Computed values

free-standing ZrO2 slab (parent phase: monoclinic P21/c, orientation: (010), cation layers: 6), with 3 H2O taken up on each face per 27 Å² cell; r²SCAN+rVV10 (remark: not checked against measurements); mean cation q_Bader (cation layer 1 from the surface, two-face average): 2.70 e; mean cation q_Bader (cation layer 2 from the surface, two-face average): 2.67 e; mean cation q_Bader (cation layer 3 from the surface, two-face average): 2.67 e
a free-standing (110) film of 6 cation layers cut from tetragonal (P42/nmc) HfO2, indexed on a 3.6 × 3.6 × 5.2 Å cell, with 1 NH3 taken up on each face per 26 Å² cell; r²SCAN+rVV10 (remark: not checked against measurements; the film left that phase as it relaxed, and what it became depends on the search); mean cation q_Bader (cation layer 1 from the surface, two-face average): 2.60 e; mean cation q_Bader (cation layer 2 from the surface, two-face average): 2.65 e; mean cation q_Bader (cation layer 3 from the surface, two-face average): 2.65 e
a free-standing (101) film of 5 cation layers cut from tetragonal (P42/nmc) Hf0.5Zr0.5O2, indexed on a 3.6 × 3.6 × 5.2 Å cell, Hf and Zr in alternate planes, bare; r²SCAN+rVV10 (remark: not checked against measurements); mean cation q_Bader (cation layer 1 from the surface, two-face average): 2.67 e; mean cation q_Bader (cation layer 2 from the surface, two-face average): 2.69 e; mean cation q_Bader (cation layer 3 from the surface, two-face average): 2.69 e